| crystal | symmetry | case | method | volume [Å³/atom] |
|---|---|---|---|---|
| U2Co3Si | P63/mmc | +2.4% biaxial strain in the (0001) plane | MACE-MPA-0 (machine-learned potential) | 14.3 |